Computed values

1. cubic Y<sub>2</sub>O<sub>3</sub>, bismuth substituting for yttrium (Bi<sub>Y</sub>), Y sublattice position coordinated by 6 O atoms, mean separation 2.28 Å, total spin magnetization 0 μB (charge state -2), 1 μB (charge state -3), metastable state of the -3 defect: r2SCAN (remark: one charge is never the lowest (negative U); one charge would lose its carrier to a band; the host also self-traps holes; such energies were too low in their lab check) vertical emission energy for recombination of a valence band hole with the defect in charge state -3 3.44 eV
2. wurtzite AlN in P63mc, B on Al's site next to a vacancy of N, net spin 1 μB at charge -2 and 0 μB at charge -3, in a metastable form at charge -2: HISS (remark: it has rearranged away from the named sites; one charge is never the lowest (negative U); the same atoms are lower as another defect; such values missed their lab check) vertical transition energy for radiative electron capture, initial charge state -2 0.08 eV, vertical photoionization energy for electron emission from charge state -3 2.06 eV, vertical emission energy for recombination of a valence band hole with the defect in charge state -3 4.56 eV, vertical photoionization energy for hole emission from charge state -2 6.54 eV
3. alpha-GaN, aluminum-iron pair (Al<sub>Ga</sub>–Fe<sub>Ga</sub>), overall spin moment 5 μB when the defect charge is 0, 4 μB when it is -1: HISS (remark: such values missed their lab check) vertical transition energy for radiative electron capture, initial charge state 0 0.70 eV, vertical photoionization energy for electron emission from charge state -1 1.96 eV, vertical emission energy for recombination of a valence band hole with the defect in charge state -1 2.10 eV, vertical photoionization energy for hole emission from charge state 0 3.36 eV
4. cubic C in Fd-3m, substitutional iridium impurity (Ir<sub>C</sub>), overall spin moment 0 μB when the defect charge is +1, 1 μB when it is 0: DD-r²SCAN (remark: such values missed their lab check) vertical transition energy for radiative electron capture, initial charge state +1 2.02 eV, vertical photoionization energy for electron emission from charge state 0 2.65 eV, vertical emission energy for recombination of a valence band hole with the defect in charge state 0 2.94 eV, vertical photoionization energy for hole emission from charge state +1 3.56 eV
5. alpha-Al<sub>2</sub>O<sub>3</sub> in R-3c, lithium substituting for aluminum (Li<sub>Al</sub>), overall spin moment 0 μB when the defect charge is 0, 1 μB when it is -1: HISS (remark: such values missed their lab check) vertical transition energy for radiative electron capture, initial charge state 0 1.79 eV, vertical photoionization energy for hole emission from charge state 0 7.65 eV
6. monoclinic HfO2 in P21/c, Mg on Hf's site next to a vacancy of O, on the O site with 3 Hf neighbours at a mean 2.08 Å, net spin 1 μB at charge -1 and 0 μB at charge -2, in a metastable form at charge -2: DD-r²SCAN (remark: the host also self-traps holes; such values missed their lab check) vertical emission energy for recombination of a valence band hole with the defect in charge state -2 4.56 eV, vertical photoionization energy for hole emission from charge state -1 6.57 eV
7. monoclinic ZrO2 in P21/c, Be on Zr's site, net spin 1 μB at charge -1 and 0 μB at charge -2: HISS (remark: it has rearranged away from the named sites; one charge is never the lowest (negative U); the host also self-traps holes; such values missed their lab check) vertical emission energy for recombination of a valence band hole with the defect in charge state -2 0.09 eV, vertical photoionization energy for hole emission from charge state -1 3.04 eV
8. anatase (TiO<sub>2</sub>), vanadium substituting for titanium, overall spin moment 0 μB when the defect charge is +1, 1 μB when it is 0: HISS (remark: such values missed their lab check) vertical transition energy for radiative electron capture, initial charge state +1 1.10 eV, vertical photoionization energy for electron emission from charge state 0 3.40 eV
9. bixbyite In<sub>2</sub>O<sub>3</sub> in Ia-3, nitrogen-vacancy pair (N<sub>O</sub>–Va<sub>In</sub>), 6-fold O-coordinated In site, mean distance 2.19 Å, total magnetic moment 0 μB for q = +2 and 1 μB for q = +1: r2SCAN (remark: it has rearranged away from the named sites; one charge is never the lowest (negative U); the host also self-traps holes; such energies were too low in their lab check) vertical emission energy for recombination of a valence band hole with the defect in charge state +1 0.24 eV
10. rock-salt MgO, cadmium substituting for magnesium (Cd<sub>Mg</sub>), overall spin moment 1 μB when the defect charge is +1, 0 μB when it is 0: r2SCAN (remark: one charge would lose its carrier to a band; such energies were too low in their lab check) vertical transition energy for radiative electron capture, initial charge state +1 5.04 eV, vertical photoionization energy for hole emission from charge state +1 0.65 eV
11. β-Ga2O3 in C2/m, Al on Ga's site next to a vacancy of O, on the O site with 3 Ga neighbours at a mean 1.91 Å and the Ga site with 6 O neighbours at a mean 2.00 Å, net spin 1 μB at charge +1 and 0 μB at charge 0, in a metastable form at charge 0: DD-r²SCAN (remark: one charge is never the lowest (negative U); the pair isn't bound at some charges; the host also self-traps holes; such values missed their lab check) vertical emission energy for recombination of a valence band hole with the defect in charge state 0 1.60 eV, vertical photoionization energy for hole emission from charge state +1 5.02 eV
12. zinc-blende GaP, rhenium substituting for gallium (Re<sub>Ga</sub>), overall spin moment 1 μB when the defect charge is +1, 0 μB when it is 0: HSE06 (remark: such energies were too low in their lab check) vertical transition energy for radiative electron capture, initial charge state +1 1.78 eV, vertical photoionization energy for electron emission from charge state 0 1.96 eV, vertical emission energy for recombination of a valence band hole with the defect in charge state 0 0.30 eV, vertical photoionization energy for hole emission from charge state +1 0.48 eV
13. cubic Sc<sub>2</sub>O<sub>3</sub>, aluminum substituting for scandium (Al<sub>Sc</sub>), Sc sublattice position coordinated by 6 O atoms, mean separation 2.12 Å, total spin magnetization 1 μB (charge state +1), 0 μB (charge state 0), metastable state of the +1 defect: HISS (remark: such values missed their lab check) vertical transition energy for radiative electron capture, initial charge state +1 4.17 eV, vertical photoionization energy for hole emission from charge state +1 2.48 eV
14. β-Si<sub>3</sub>N<sub>4</sub>, technetium substituting for silicon (Tc<sub>Si</sub>), overall spin moment 1 μB when the defect charge is 0, 0 μB when it is -1: DD-r²SCAN (remark: such values missed their lab check) vertical transition energy for radiative electron capture, initial charge state 0 2.58 eV, vertical photoionization energy for electron emission from charge state -1 3.97 eV, vertical emission energy for recombination of a valence band hole with the defect in charge state -1 2.99 eV, vertical photoionization energy for hole emission from charge state 0 4.37 eV
15. rutile SnO<sub>2</sub> in P4<sub>2</sub>/mnm, nitrogen substituting for oxygen (N<sub>O</sub>), overall spin moment 2 μB when the defect charge is +1, 1 μB when it is 0: HISS (remark: one charge is never the lowest (negative U); such values missed their lab check) vertical transition energy for radiative electron capture, initial charge state +1 1.47 eV, vertical photoionization energy for hole emission from charge state +1 2.58 eV
16. diamond cubic Si in Fd-3m, bismuth-chlorine pair (Bi<sub>Si</sub>–Cl<sub>i</sub>), overall spin moment 1 μB when the defect charge is +1, 0 μB when it is 0: HISS (remark: it has rearranged away from the named sites; one charge is never the lowest (negative U); the pair isn't bound at some charges; such values missed their lab check) vertical transition energy for radiative electron capture, initial charge state +1 0.60 eV, vertical photoionization energy for electron emission from charge state 0 0.91 eV, vertical emission energy for recombination of a valence band hole with the defect in charge state 0 0.51 eV, vertical photoionization energy for hole emission from charge state +1 0.82 eV
17. hexagonal La2O3 in P-3m1, Sb on La's site, net spin 1 μB at charge +1 and 0 μB at charge 0: r2SCAN (remark: one charge is never the lowest (negative U); the host also self-traps holes; such energies were too low in their lab check) vertical emission energy for recombination of a valence band hole with the defect in charge state 0 0.23 eV, vertical photoionization energy for hole emission from charge state +1 2.26 eV